We ran PET-OMAD-S (machine-learned potential) on InGaAlAs3 in Imm2 and found that its formation energy per atom is -0.3 eV per atom.

When a sheet of Sn2Se3S is calculated with LDA, the formation energy per atom is -0.3 eV per atom.

When Sb2PAs in P2_13 is calculated with r²SCAN (remark: doubtful: it includes the strain energy of another functional's geometry), the formation energy per atom is 0.3 eV per atom.

We ran PBE on GaAlBi2 in Cm and found that its formation energy per atom is 0.1 eV per atom.

When ordered CdS0.5Se0.5 in P4/mmm is calculated with PET-OMat-S (machine-learned potential), the formation energy per atom is -0.5 eV per atom.

When WMo3N4 in P3m1 (P3m1 order with 6% unlike pairs) is calculated with MACE-MPA-0 (machine-learned potential), the formation energy per atom is -0.4 eV per atom.

When cubic BaBiO3 in Fm-3m is calculated with PBEsol, the formation energy per atom is -1.9 eV per atom.

When Au2Cl3 in R-3c is calculated with PBE+D3 (remark: doubtful: it includes the strain energy of another functional's geometry), the formation energy per atom is 0.0 eV per atom.

We ran PBE on LaCuZn in Imm2 and found that its formation energy per atom is -0.3 eV per atom.

When Cd3Sb2 in Pn-3m is calculated with PET-OMat-S (machine-learned potential), the formation energy per atom is 0.1 eV per atom. In the lab, Cd3Sb2 (phase not stated) shows a formation enthalpy of -4 kcal/mol (298 K).

We ran PBE on rutile NbO2 in P42/mnm (remark: doubtful: it includes the strain energy of another functional's geometry) and found that its formation energy per atom is -2.5 eV per atom. In the lab, it shows a formation enthalpy of -190.9 kcal/mol (tetragonal, TiO2 type, 298 K).

We ran r²SCAN on WHfO4 in Pnc2 (remark: doubtful: it includes the strain energy of another functional's geometry) and found that its formation energy per atom is -2.8 eV per atom.